Calculated properties

[harmonic transition-state theory on optB88-vdW//rev-vdW-DF2] reaction Zr(CH3C(CH2)CH3)CpCl2* → ZrCpCl2* + CH3C(CH2)CH3* on Al-terminated D023-ZrAl3(110) (remark: the same calculation in rev-vdW-DF2 missed its lab check on barriers): log₁₀(k_−1/s⁻¹), reverse step, per site with θ = 1 for each reacting adsorbate, T = 300 °C = 2.2
[r2SCAN] amorphous ternary oxide containing gallium and zinc in a mole ratio of 5 to 1, O atom (bonded to 3 Ga; 2.19 Å from the defect) at an O vacancy (charge +2; the missing O was bonded to 3 Ga; nearest metals Ga at 2.0 Å, Ga at 2.2 Å, Ga at 2.2 Å, Ga at 3.1 Å and Ga at 3.6 Å) (remark: not checked against measurements; a learned potential made the glass; without the cell's charged background, about 0.2 eV higher per unit of positive charge; with the core hole its sign may differ): initial-state O 1s core-level binding energy shift relative to the O average in the defect-free film = 1.19 eV, initial-state chemical shift of the O 1s XPS binding energy from the same atom's defect-free value = 1.25 eV
[rev-vdW-DF2] Ru(acac)2(CO)2 adsorbed on Ru(10-15) precovered with 5.9 O per nm², 1.69 nm² cell, acac: acetylacetonate (remark: this method missed its lab check on clean surfaces; the layer rearranges into a higher form than its reference, and a lower one may exist; an adsorbed state may be short-lived; the search may have missed a lower arrangement of the layer): change in adsorption energy relative to the clean surface (positive = weaker binding) = 1.63 eV
[G0W0@ωB97X-D3(BJ)//ωB97X-D3(BJ)] gaseous CoI(CO)3, name: tricarbonyliodocobalt (remark: not checked against measurements; a ground state's spin is unsure): IE of occupied level 1, numbered from the top with degenerate levels merged = 8.6 eV, IE of occupied level 2, numbered from the top with degenerate levels merged = 8.8 eV, IE of occupied level 3, numbered from the top with degenerate levels merged = 8.8 eV, IE of occupied level 4, numbered from the top with degenerate levels merged = 9.3 eV, IE of occupied level 5, numbered from the top with degenerate levels merged = 9.4 eV, IE of occupied level 6, numbered from the top with degenerate levels merged = 10.2 eV
[r2SCAN] a Ge dangling bond (backed by two O and one Ge) with added Cl near the interface of GeO2 on Ge(001) (model 2), 1.2 Å into the amorphous GeO2 from interface 1 (remark: one site in one model; the site was built around H, so may be tight; a lower structure may be missing; not checked against measurements): Cl binding energy at fixed charge state q = 0 (free-atom reference, positive = bound) = 3.42 eV, binding energy relative to an isolated Cl atom with the Fermi level at the Ge valence band maximum (positive = bound) = 3.11 eV, binding energy relative to an isolated Cl atom with the Fermi level at Ge midgap (positive = bound) = 3.24 eV, energy gained on binding a free chlorine atom when the Fermi level lies at the conduction band minimum of germanium = 3.29 eV
[r²SCAN+rVV10 on rev-vdW-DF2 geometries] bare (110)-oriented molybdenum surface, ordered monolayer of the phosphonic acid C7H9O3P (R-PO(OH)2 → RPO3H* + ½ H2, R = benzyl) (remark: this kind of calculation missed its lab check): surface density that minimises the energy per adsorbed molecule (3.58, 4.09 and 4.77 compared) = 4.09 molecules/nm²
[a mean-field microkinetic model on rev-vdW-DF2 (worse than guessing on published processes)] thermal ALD of NiSi on Ni/Si-terminated NiSi(010) (axes b < a < c) from NiCp(NO), then Si2H6, doses: 10 Pa for 2 s then 100 Pa for 10 s, with 5 s purges (remark: this model missed its lab check; growth from the precursor alone may be false; the model has no sink for the precursor's carbon, so any that stays limits growth; no growth of NiSi, with solid Si3N4 favoured; that may be false, as this functional puts deposition too far uphill): net growth per cycle (GPC) of Ni at 100 °C = 0.00 atoms/nm², net growth per cycle (GPC) of Si at 100 °C = 0.00 atoms/nm², net growth per cycle (GPC) of Ni at 200 °C = 0.00 atoms/nm², net growth per cycle (GPC) of Si at 200 °C = 0.00 atoms/nm², net growth per cycle (GPC) of Ni at 300 °C = 0.00 atoms/nm², net growth per cycle (GPC) of Si at 300 °C = 0.00 atoms/nm²
[DD-RSH-CAM] ordered In0.125Al0.875N (#8), Au_In, alloy with ordered site occupancies (remark: spin-orbit coupling matters here, and is left out; less sure for a partly filled d or f shell): trap level Et − Ev (+1/0) = 1.77 eV, trap depth Ec − Et (+1/0) = 3.44 eV, trap level Et − Ev (0/-1) = 2.53 eV, trap depth Ec − Et (0/-1) = 2.69 eV, trap level Et − Ev (-1/-2) = 3.17 eV, trap depth Ec − Et (-1/-2) = 2.05 eV
[PBEsol on r²SCAN geometries] HfC (Fm-3m), interstitial Au (remark: not checked against measurements; it pushes an atom of C off its site): solution energy of Au relative to bulk Au = 7.98 eV
[r2SCAN] amorphous ternary oxide containing indium and gallium in a mole ratio of 1 to 1, O atom (bonded to 3 Ga; 3.30 Å from the defect) at an O vacancy (charge +2; the missing O was bonded to 3 Ga; nearest metals Ga at 2.0 Å, Ga at 2.2 Å, Ga at 2.3 Å, Ga at 3.2 Å and In at 3.5 Å) (remark: such values missed their lab check; a learned potential made the glass): oxygen-17 quadrupolar coupling C_Q = 6.63 MHz, quadrupole asymmetry parameter η = 0.45
[rev-vdW-DF2] atomic H on the W(110) surface, the most weakly bound atom of an adsorbed layer of 10.5 H atoms/nm² (6 per cell), with the others left on the surface, most stable site: frequency ν of the softest of the three localized H modes with the host held fixed = 725 cm^-1, middle of the three vibrational frequencies of H (host atoms fixed) = 868 cm^-1, highest of the three vibrational frequencies of H (host atoms fixed) = 1270 cm^-1
[r²SCAN+rVV10] initially bare ZrN(100), after replacing 1.2 N per nm² by O, 0.84 nm² cell: average Bader charge, before surface modification, on surface Zr atoms that receive 1 added O = 1.98 e, mean atoms-in-molecules (AIM) Bader charge after the modification for surface Zr having 1 added O in its coordination shell = 1.96 e, mean d(Zr–N) of intact back bonds, pre-modification, surface Zr receiving 1 added O = 2.268 Å, average backbond length to N after the modification for surface Zr bound to 1 of the added O (intact backbonds only) = 2.240 Å